Calculated properties

Gd in place of Hf at the head-to-tail 90° domain wall on (011) in polar orthorhombic (Pca21) Hf0.5Zr0.5O2, a twin that exchanges b and c, by the operation (a,c,b), cations ordered in planes that alternate along a, charge -1, defect at (0, 0, 0) of the non-polar parent's cell, one defect per 75 Å² of wall, wall moving with oxygen staying in its cation tetrahedron by r2SCAN+rVV10 (remark: not checked against measurements) -> domain-wall motion barrier without the defect, for the same wall area 0.067 eV